When In-site-doped InSb (F-43m) with 9.0×10²⁰ Be atoms per cm³ (6.25% of that sublattice) (periodic impurity array (q = 0), undoped r2SCAN+rVV10 latt. params., w/o SOC) is calculated with HSE06 on r²SCAN geometries (remark: not checked against measurements), the rms hole–impurity matrix element times supercell volume at momentum transfer 0.68 Å⁻¹, 0.27 eV from the band edge is 11 eV Å³.

We ran r2SCAN meta-GGA on GaP (F-43m) with 6.25% of the P atoms replaced by Si (1.5×10²¹ cm⁻³) (periodic dopants in the neutral charge state, lattice vectors of the r2SCAN-relaxed undoped host, spin-orbit effects omitted) (remark: not checked against measurements) and found that its rms hole–impurity matrix element times supercell volume at momentum transfer 0.81 Å⁻¹, 0.29 eV from the band edge is 120 eV Å³.

We ran TASK on r²SCAN geometries on InAlP2 (P-4m2) with Si on 6.25% of the P sites (1.4×10²¹ cm⁻³) (ordered alloy, periodic array of neutral dopants, at the undoped r2SCAN lattice, no spin-orbit coupling) (remark: not checked against measurements) and found that its rms hole–impurity matrix element times supercell volume at momentum transfer 0.78 Å⁻¹, 0.21 eV from the band edge is 190 eV Å³.

When BP (F-43m) with 6.25% of the P atoms replaced by Si (2.7×10²¹ cm⁻³) (periodic dopants in the neutral charge state, lattice vectors of the r2SCAN-relaxed undoped host, spin-orbit effects omitted) is calculated with LAK on r²SCAN geometries (remark: not checked against measurements), the rms hole–impurity matrix element times supercell volume at momentum transfer 0.98 Å⁻¹, 0.48 eV from the band edge is 82 eV Å³.

When 1.4×10²¹ cm⁻³ Mg-doped GaAlAs2 (P-4m2 host, Ga-site dopant fraction 12.5%) (periodically doped ordered alloy, neutral impurities, r2SCAN cell parameters from before doping, excluding SOC) is calculated with r2SCAN meta-GGA (remark: not checked against measurements), the rms hole–impurity matrix element times supercell volume at momentum transfer 0.78 Å⁻¹, 0.23 eV from the band edge is 52 eV Å³.

When 2H-WSe2:Sb (P63/mmc, [Sb] = 3.2×10²⁰ cm⁻³, 1% of Se sites) (layered bulk, neutral dopants in a periodic supercell, undoped r2SCAN+rVV10 lattice parameters, without SOC) is calculated with LAK on r²SCAN+rVV10 geometries (remark: not checked against measurements), the rms hole–impurity matrix element times supercell volume at momentum transfer 1.16 Å⁻¹, 0.22 eV from the band edge is 19 eV Å³.

We ran LAK on r²SCAN geometries on Sb-site-doped AlSb (F-43m) with 5.4×10²⁰ C atoms per cm³ (3.12% of that sublattice) (periodic impurity array (q = 0), undoped r2SCAN+rVV10 latt. params., w/o SOC) (remark: not checked against measurements) and found that its rms hole–impurity matrix element times supercell volume at momentum transfer 0.51 Å⁻¹, 0.21 eV from the band edge is 110 eV Å³.

When Ga-site-doped GaSb (F-43m) with 5.5×10²⁰ Be atoms per cm³ (3.12% of that sublattice) (periodic impurity array (q = 0), undoped r2SCAN+rVV10 latt. params., w/o SOC) is calculated with TASK on r²SCAN geometries (remark: not checked against measurements), the rms hole–impurity matrix element times supercell volume at momentum transfer 0.52 Å⁻¹, 0.30 eV from the band edge is 26 eV Å³.

We ran r2SCAN meta-GGA on Te-site-doped CdTe (F-43m) with 4.5×10²⁰ Sb atoms per cm³ (3.12% of that sublattice) (periodic impurity array (q = 0), undoped r2SCAN+rVV10 latt. params., w/o SOC) (remark: not checked against measurements) and found that its rms hole–impurity matrix element times supercell volume at momentum transfer 0.48 Å⁻¹, 0.18 eV from the band edge is 140 eV Å³.

When 1.4×10²¹ cm⁻³ Zn-doped InAlP2 (P-4m2 host, In-site dopant fraction 12.5%) (periodically doped ordered alloy, neutral impurities, r2SCAN cell parameters from before doping, excluding SOC) is calculated with TASK on r²SCAN geometries (remark: not checked against measurements), the rms hole–impurity matrix element times supercell volume at momentum transfer 0.78 Å⁻¹, 0.21 eV from the band edge is 52 eV Å³.

When c-BN:Mg (F-43m) with Mg_B on 6.25% of B sites, 5.3×10²¹ cm⁻³ (periodic dopants in the neutral charge state, lattice vectors of the r2SCAN-relaxed undoped host, spin-orbit effects omitted) is calculated with HSE06 on r²SCAN geometries (remark: not checked against measurements), the rms hole–impurity matrix element times supercell volume at momentum transfer 1.23 Å⁻¹, 0.47 eV from the band edge is 71 eV Å³.

We ran LAK on r²SCAN geometries on GaP (F-43m) with Zn on 1.56% of the Ga sites (3.9×10²⁰ cm⁻³) (periodic array of neutral dopants, at the undoped r2SCAN lattice, no spin-orbit coupling) (remark: not checked against measurements) and found that its rms hole–impurity matrix element times supercell volume at momentum transfer 0.50 Å⁻¹, 0.20 eV from the band edge is 40 eV Å³.

When Se-site-doped ZnSe (F-43m) with 6.9×10²⁰ N atoms per cm³ (3.12% of that sublattice) (periodic dopants in the neutral charge state, lattice vectors of the r2SCAN-relaxed undoped host, spin-orbit effects omitted) is calculated with LAK on r²SCAN geometries (remark: not checked against measurements), the rms hole–impurity matrix element times supercell volume at momentum transfer 0.55 Å⁻¹, 0.19 eV from the band edge is 32 eV Å³.

When BP (F-43m) with 3.12% of the B atoms replaced by Be (1.3×10²¹ cm⁻³) (periodic dopants in the neutral charge state, lattice vectors of the r2SCAN-relaxed undoped host, spin-orbit effects omitted) is calculated with LAK on r²SCAN geometries (remark: not checked against measurements), the rms hole–impurity matrix element times supercell volume at momentum transfer 0.69 Å⁻¹, 0.43 eV from the band edge is 64 eV Å³.

When InAlP2 (P-4m2) with a substitutional Mg concentration of 3.4×10²⁰/cm³ (3.12% of In lattice sites) (periodically doped ordered alloy, neutral impurities, r2SCAN cell parameters from before doping, excluding SOC) is calculated with LAK on r²SCAN geometries (remark: not checked against measurements), the rms hole–impurity matrix element times supercell volume at momentum transfer 0.48 Å⁻¹, 0.17 eV from the band edge is 92 eV Å³.

When ZnTe (F-43m) with Li on 1.56% of the Zn sites (2.8×10²⁰ cm⁻³) (periodic array of neutral dopants, at the undoped r2SCAN+rVV10 lattice, no spin-orbit coupling) is calculated with r2SCAN meta-GGA (remark: not checked against measurements), the rms hole–impurity matrix element times supercell volume at momentum transfer 0.45 Å⁻¹, 0.14 eV from the band edge is 20 eV Å³.

When BAs (F-43m) with 3.12% of the B atoms replaced by Be (1.1×10²¹ cm⁻³) (periodic dopants in the neutral charge state, lattice vectors of the r2SCAN-relaxed undoped host, spin-orbit effects omitted) is calculated with HSE06 on r²SCAN geometries (remark: not checked against measurements), the rms hole–impurity matrix element times supercell volume at momentum transfer 0.66 Å⁻¹, 0.48 eV from the band edge is 58 eV Å³.

We ran HSE06 on r²SCAN geometries on InAs (F-43m) with 6.25% of the In atoms replaced by Ca (1.1×10²¹ cm⁻³) (periodic impurity array (q = 0), undoped r2SCAN+rVV10 latt. params., w/o SOC) (remark: not checked against measurements) and found that its rms hole–impurity matrix element times supercell volume at momentum transfer 0.73 Å⁻¹, 0.26 eV from the band edge is 26 eV Å³.

When γ-InSe in space group R3m with Cd on 3.12% of its In sites, N(Cd) = 5.3×10²⁰ cm⁻³ (no SOC, bulk layered, periodic neutral dopants at the undoped r2SCAN+rVV10 lattice constants, 3m site beside 3 Se and 1 In, lower half of the layer in z) is calculated with r²SCAN on r²SCAN+rVV10 geometries (remark: not checked against measurements; another form is close in energy, and other methods may prefer it), the rms hole–impurity matrix element times supercell volume at momentum transfer 0.52 Å⁻¹, 0.36 eV from the band edge is 120 eV Å³.

When Ge-site-doped SiGe (F-43m) with 7.3×10²⁰ Be atoms per cm³ (3.12% of that sublattice) (periodically doped ordered alloy, neutral impurities, r2SCAN cell parameters from before doping, excluding SOC) is calculated with HSE06 on r²SCAN geometries (remark: not checked against measurements), the rms hole–impurity matrix element times supercell volume at momentum transfer 0.57 Å⁻¹, 0.34 eV from the band edge is 86 eV Å³.